First-principles data

r2SCAN+rVV10 run on PtBi2 (Pnnm) finished: unscreened intraband plasma energy = 4.73 eV, lowest unscreened intraband plasma energy over electric-field directions = 4.39 eV, lowest plasmon energy = 10.89 eV, solar absorptance at zero transmittance = 38 %, fraction of daylight transmitted by a 10-nm-thick film = 14 %, bandwidth of hyperbolic dispersion = 0.00 eV
r2SCAN+U run on NiFeB2O6 (R-3, no. 148) finished: unscreened intraband plasma energy = 2.04 eV, lowest unscreened intraband plasma energy over electric-field directions = 1.77 eV, solar absorptance at zero transmittance = 79 %, fraction of daylight transmitted by a 10-nm-thick film = 85 %, bandwidth of hyperbolic dispersion = 0.00 eV, avg. Im ε_inter for λ from 800 to 2500 nm = 4.6
DFT-r2SCAN run on Sn4Ag4Y2La (Immm, no. 71) finished: unscreened intraband plasma energy = 2.85 eV, lowest unscreened intraband plasma energy over electric-field directions = 2.20 eV, lowest plasmon energy = 12.40 eV, solar absorptance at zero transmittance = 50 %, fraction of daylight transmitted by a 10-nm-thick film = 23 %, bandwidth of hyperbolic dispersion = 0.00 eV
DFT-r2SCAN run on EuPd2 (Fd-3m) finished: unscreened intraband plasma energy = 2.67 eV, lowest plasmon energy = 8.46 eV, solar absorptance at zero transmittance = 44 %, fraction of daylight transmitted by a 10-nm-thick film = 21 %, avg. Im ε_inter for λ from 800 to 2500 nm = 30
DFT-r2SCAN run on PtLaGe (I41md, no. 109) finished: unscreened intraband plasma energy = 3.06 eV, lowest unscreened intraband plasma energy over electric-field directions = 2.67 eV, lowest plasmon energy = 12.86 eV, Q_LSP (−ε′/ε″) at 633 nm = 0.23, solar absorptance at zero transmittance = 49 %, fraction of daylight transmitted by a 10-nm-thick film = 45 %
DFT-r2SCAN run on Ta2Ru5As (Pbam) finished: unscreened intraband plasma energy = 2.57 eV, lowest unscreened intraband plasma energy over electric-field directions = 2.20 eV, solar absorptance at zero transmittance = 43 %, fraction of daylight transmitted by a 10-nm-thick film = 14 %, bandwidth of hyperbolic dispersion = 0.00 eV, avg. Im ε_inter for λ from 800 to 2500 nm = 36
DFT-r2SCAN run on Ga2Pd2Mg3 (R-3m, no. 166) finished: unscreened intraband plasma energy = 6.30 eV, lowest unscreened intraband plasma energy over electric-field directions = 2.69 eV, lowest plasmon energy = 13.98 eV, Q_LSP (−ε′/ε″) at 633 nm = 0.41, solar absorptance at zero transmittance = 31 %, fraction of daylight transmitted by a 10-nm-thick film = 27 %
DFT-r2SCAN run on Sn2NbTi3N2 (P3m1, no. 156) finished: unscreened intraband plasma energy = 5.02 eV, lowest unscreened intraband plasma energy over electric-field directions = 3.29 eV, lowest plasmon energy = 15.98 eV, Q_LSP (−ε′/ε″) at 633 nm = 0.16, solar absorptance at zero transmittance = 40 %, fraction of daylight transmitted by a 10-nm-thick film = 27 %
DFT-r2SCAN run on BaFeZnGa2 (P4/mmm) finished: unscreened intraband plasma energy = 1.64 eV, lowest unscreened intraband plasma energy over electric-field directions = 1.48 eV, lowest plasmon energy = 12.00 eV, solar absorptance at zero transmittance = 50 %, fraction of daylight transmitted by a 10-nm-thick film = 23 %, bandwidth of hyperbolic dispersion = 0.00 eV
DFT-r2SCAN run on AlNi (C2/m, no. 12) finished: unscreened intraband plasma energy = 4.92 eV, lowest unscreened intraband plasma energy over electric-field directions = 3.31 eV, lowest plasmon energy = 17.84 eV, Q_LSP (−ε′/ε″) at 633 nm = 0.36, solar absorptance at zero transmittance = 40 %, fraction of daylight transmitted by a 10-nm-thick film = 37 %
DFT-r2SCAN run on Pd9ZrTe2 (P4/mmm, no. 123) finished: unscreened intraband plasma energy = 3.11 eV, lowest unscreened intraband plasma energy over electric-field directions = 2.26 eV, lowest plasmon energy = 12.63 eV, solar absorptance at zero transmittance = 43 %, fraction of daylight transmitted by a 10-nm-thick film = 18 %, bandwidth of hyperbolic dispersion = 0.00 eV
DFT-r2SCAN run on Cu3Mg9Y (C2/m, no. 12) finished: unscreened intraband plasma energy = 4.69 eV, lowest unscreened intraband plasma energy over electric-field directions = 4.46 eV, lowest plasmon energy = 11.39 eV, Q_LSP (−ε′/ε″) at 633 nm = 0.70, solar absorptance at zero transmittance = 25 %, fraction of daylight transmitted by a 10-nm-thick film = 23 %
r2SCAN+rVV10 run on PdCeTlSe3 (P21/m, no. 11) finished: unscreened intraband plasma energy = 1.44 eV, lowest unscreened intraband plasma energy over electric-field directions = 0.17 eV, lowest plasmon energy = 13.35 eV, solar absorptance at zero transmittance = 68 %, fraction of daylight transmitted by a 10-nm-thick film = 49 %, bandwidth of hyperbolic dispersion = 0.10 eV
DFT-r2SCAN run on Ag5SF4 (I4/m) finished: unscreened intraband plasma energy = 1.93 eV, lowest unscreened intraband plasma energy over electric-field directions = 1.20 eV, lowest plasmon energy = 1.22 eV, transparency window width above the plasmon energy = 0.00 eV, solar absorptance at zero transmittance = 77 %, fraction of daylight transmitted by a 10-nm-thick film = 81 %
DFT-r2SCAN run on Hf4ZnC2P (P-6m2) finished: unscreened intraband plasma energy = 3.93 eV, lowest unscreened intraband plasma energy over electric-field directions = 1.40 eV, lowest plasmon energy = 1.82 eV, transparency window width above the plasmon energy = 0.00 eV, solar absorptance at zero transmittance = 49 %, fraction of daylight transmitted by a 10-nm-thick film = 40 %
DFT-r2SCAN run on ZnPtPdBa (R3m, no. 160) finished: unscreened intraband plasma energy = 4.63 eV, lowest unscreened intraband plasma energy over electric-field directions = 2.94 eV, lowest plasmon energy = 6.34 eV, Q_LSP (−ε′/ε″) at 633 nm = 0.17, solar absorptance at zero transmittance = 46 %, fraction of daylight transmitted by a 10-nm-thick film = 43 %
DFT-r2SCAN run on In2Ag10Ca (Fmmm, no. 69) finished: unscreened intraband plasma energy = 5.55 eV, lowest unscreened intraband plasma energy over electric-field directions = 5.26 eV, lowest plasmon energy = 7.36 eV, Q_LSP (−ε′/ε″) at 633 nm = 2.0, solar absorptance at zero transmittance = 19 %, fraction of daylight transmitted by a 10-nm-thick film = 36 %
DFT-r2SCAN run on Ag2SrAs2 (I4/mmm, no. 139) finished: unscreened intraband plasma energy = 3.13 eV, lowest unscreened intraband plasma energy over electric-field directions = 3.04 eV, lowest plasmon energy = 13.35 eV, Q_LSP (−ε′/ε″) at 633 nm = 0.03, solar absorptance at zero transmittance = 57 %, fraction of daylight transmitted by a 10-nm-thick film = 44 %
DFT-r2SCAN run on TiIrP (Pnma) finished: unscreened intraband plasma energy = 1.56 eV, lowest unscreened intraband plasma energy over electric-field directions = 1.25 eV, lowest plasmon energy = 22.45 eV, solar absorptance at zero transmittance = 46 %, fraction of daylight transmitted by a 10-nm-thick film = 18 %, bandwidth of hyperbolic dispersion = 0.00 eV
r2SCAN+rVV10 run on SbAs (R3m) finished: unscreened intraband plasma energy = 2.26 eV, lowest plasmon energy = 17.10 eV, solar absorptance at zero transmittance = 36 %, fraction of daylight transmitted by a 10-nm-thick film = 10 %, bandwidth of hyperbolic dispersion = 0.00 eV, avg. Im ε_inter for λ from 800 to 2500 nm = 49
DFT-r2SCAN run on Pd9HfSb2 (P4/mmm, no. 123) finished: unscreened intraband plasma energy = 3.09 eV, lowest unscreened intraband plasma energy over electric-field directions = 1.92 eV, solar absorptance at zero transmittance = 42 %, fraction of daylight transmitted by a 10-nm-thick film = 16 %, bandwidth of hyperbolic dispersion = 0.00 eV, avg. Im ε_inter for λ from 800 to 2500 nm = 37
DFT-r2SCAN run on SnIn (Cmmm, no. 65) finished: unscreened intraband plasma energy = 10.13 eV, lowest unscreened intraband plasma energy over electric-field directions = 9.78 eV, lowest plasmon energy = 12.11 eV, Q_LSP (−ε′/ε″) at 633 nm = 1.2, solar absorptance at zero transmittance = 14 %, fraction of daylight transmitted by a 10-nm-thick film = 10 %
DFT-r2SCAN run on RhMoP (Pnma, no. 62) finished: unscreened intraband plasma energy = 2.36 eV, lowest unscreened intraband plasma energy over electric-field directions = 1.91 eV, solar absorptance at zero transmittance = 44 %, fraction of daylight transmitted by a 10-nm-thick film = 16 %, avg. Im ε_inter for λ from 800 to 2500 nm = 36
DFT-r2SCAN run on MgThSi2 (I41/amd, no. 141) finished: unscreened intraband plasma energy = 3.22 eV, lowest unscreened intraband plasma energy over electric-field directions = 3.17 eV, lowest plasmon energy = 15.26 eV, Q_LSP (−ε′/ε″) at 633 nm = 0.12, solar absorptance at zero transmittance = 39 %, fraction of daylight transmitted by a 10-nm-thick film = 23 %
DFT-r2SCAN run on Au5Cu4Pt4 (I4/m, no. 87) finished: unscreened intraband plasma energy = 4.55 eV, Q_LSP (−ε′/ε″) at 633 nm = 0.59, solar absorptance at zero transmittance = 32 %, fraction of daylight transmitted by a 10-nm-thick film = 25 %, bandwidth of hyperbolic dispersion = 0.00 eV, avg. Im ε_inter for λ from 800 to 2500 nm = 53
DFT-r2SCAN run on ZnRh3Ti2 (P-3m1, no. 164) finished: unscreened intraband plasma energy = 2.62 eV, lowest plasmon energy = 12.92 eV, solar absorptance at zero transmittance = 47 %, fraction of daylight transmitted by a 10-nm-thick film = 21 %, bandwidth of hyperbolic dispersion = 0.00 eV, avg. Im ε_inter for λ from 800 to 2500 nm = 29
DFT-r2SCAN run on Y3Mg2Pd3In (Amm2) finished: unscreened intraband plasma energy = 3.46 eV, lowest unscreened intraband plasma energy over electric-field directions = 2.48 eV, lowest plasmon energy = 11.69 eV, Q_LSP (−ε′/ε″) at 633 nm = 0.22, solar absorptance at zero transmittance = 38 %, fraction of daylight transmitted by a 10-nm-thick film = 32 %
DFT-r2SCAN run on Au7Ca2Ge2 (C2/m, no. 12) finished: unscreened intraband plasma energy = 4.54 eV, lowest unscreened intraband plasma energy over electric-field directions = 3.41 eV, lowest plasmon energy = 11.10 eV, Q_LSP (−ε′/ε″) at 633 nm = 0.67, solar absorptance at zero transmittance = 34 %, fraction of daylight transmitted by a 10-nm-thick film = 30 %
DFT-r2SCAN run on NdOs2B2 (Fddd) finished: unscreened intraband plasma energy = 2.86 eV, lowest unscreened intraband plasma energy over electric-field directions = 1.96 eV, lowest plasmon energy = 17.50 eV, solar absorptance at zero transmittance = 49 %, fraction of daylight transmitted by a 10-nm-thick film = 22 %, bandwidth of hyperbolic dispersion = 0.00 eV
DFT-r2SCAN run on Zn2AgNi (P4/mmm, no. 123) finished: unscreened intraband plasma energy = 7.67 eV, lowest unscreened intraband plasma energy over electric-field directions = 7.26 eV, lowest plasmon energy = 10.48 eV, Q_LSP (−ε′/ε″) at 633 nm = 1.0, solar absorptance at zero transmittance = 30 %, fraction of daylight transmitted by a 10-nm-thick film = 45 %
DFT-r2SCAN run on Zn6Au2Y (P4/mmm, no. 123) finished: unscreened intraband plasma energy = 7.04 eV, lowest unscreened intraband plasma energy over electric-field directions = 6.14 eV, lowest plasmon energy = 11.85 eV, Q_LSP (−ε′/ε″) at 633 nm = 0.43, solar absorptance at zero transmittance = 26 %, fraction of daylight transmitted by a 10-nm-thick film = 18 %
DFT-r2SCAN run on Mo6WV (P4/mmm, no. 123) finished: unscreened intraband plasma energy = 6.97 eV, lowest unscreened intraband plasma energy over electric-field directions = 6.86 eV, lowest plasmon energy = 11.05 eV, Q_LSP (−ε′/ε″) at 633 nm = 0.08, solar absorptance at zero transmittance = 34 %, fraction of daylight transmitted by a 10-nm-thick film = 15 %